{"formula": "GaY3O6", "sg": "R-3, no. 148", "case": "nonmagnetic calculation", "xc": "r²SCAN", "E_form [eV per atom]": -3.4}
{"formula": "PbSb2O6-type CaSb2O6", "sg": "P-31m, no. 162", "xc": "HSE06", "E_form [eV per atom]": -1.9}
{"formula": "Ti2Ga2Zn2O9", "sg": "C2/m, no. 12", "case": "nonmagnetic calculation", "xc": "r2SCAN+U", "E_form [eV per atom]": -2.4}
{"formula": "IrNbSi", "sg": "Pnma, no. 62", "xc": "r²SCAN", "E_form [eV per atom]": -0.9}
{"formula": "Mn2BiSrO6", "sg": "I4mm, no. 107", "xc": "r2SCAN+rVV10", "E_form [eV per atom]": -2.2}
{"formula": "BeGeAsP", "sg": "Cc, no. 9", "xc": "r2SCAN+rVV10", "E_form [eV per atom]": -0.3}
{"formula": "AcN", "sg": "P63mc, no. 186", "xc": "r2SCAN+rVV10", "E_form [eV per atom]": -1.3}
{"formula": "Bi3TaO7", "sg": "P-1", "xc": "r2SCAN+rVV10", "E_form [eV per atom]": -1.9}
{"formula": "Ho2Mn2C3", "sg": "C2/m", "xc": "r²SCAN", "E_form [eV per atom]": -0.4}
{"formula": "Zn2Pd2Ba", "sg": "I4/mmm, no. 139", "xc": "r²SCAN", "E_form [eV per atom]": -0.5}
{"formula": "CoLi4F7", "sg": "F-43m, no. 216", "xc": "r2SCAN+U", "E_form [eV per atom]": -2.8}
{"formula": "Al2Cu3Ti", "sg": "P63/mmc, no. 194", "xc": "r²SCAN", "E_form [eV per atom]": -0.3}